1. Mg8PSe7 (Cm), far configuration: HSE06 minimum distance between the two phosphorus atoms 5.819 angstrom
2. Rb6Zn3PTe5 (P-1), far configuration: HSE06 minimum distance between the two phosphorus atoms 5.493 angstrom
3. Zn4In4PO9 (Cm), short dopant–dopant distance: r²SCAN minimum distance between the two phosphorus atoms 2.684 angstrom
4. Li6Nb2PO6 (P1), close pair: r²SCAN minimum distance between the two phosphorus atoms 2.189 angstrom
5. Mg3Cd3Hg9P2Te13 (P1), far configuration: r²SCAN minimum distance between the two phosphorus atoms 7.746 angstrom
6. Ba3Ti3PO8 (P1), middle pair: r²SCAN minimum distance between the two phosphorus atoms 2.161 angstrom